compound	theory	remark	ΔE_r (each adsorbed species calculated separately) [eV]
dissociation of adsorbed Ru(CH3C(CH2)CHC(CH2)CH2) into Ru* and CH3C(CH2)CHC(CH2)CH2* on Ru(10-15)	RPBE//rev-vdW-DF2	this method puts whole depositions too far uphill	-0.04